Calculations on RaSrSe2 (space group R-3m) with HSE06 yield a calculated bandgap energy of 3.0 eV.

With r2SCAN+U, we obtain for Ba3MgW2O9 (space group C2) a calculated bandgap energy of 0.9 eV.

Calculations on Cl4CoPd (space group C2/c, No. 15) with HSE06 yield a calculated bandgap energy of 2.8 eV.

With r²SCAN, we obtain for HfTa4W (space group C2/m, No. 12) a calculated bandgap energy of 0.0 eV.

With HSE06, we obtain for GaInLa2Te5 (space group Cmc2_1, No. 36) a calculated bandgap energy of 0.0 eV.

With HSE06, we obtain for AsCl2F6Rb3 (space group C2/m, No. 12) a calculated bandgap energy of 5.0 eV.

With HSE06, we obtain for AgF3Rb2 (space group C2/c, No. 15) a calculated bandgap energy of 4.1 eV.

With HSE06, we obtain for F9K3Ni2Zn (space group P-3m1, No. 164) a calculated bandgap energy of 6.3 eV.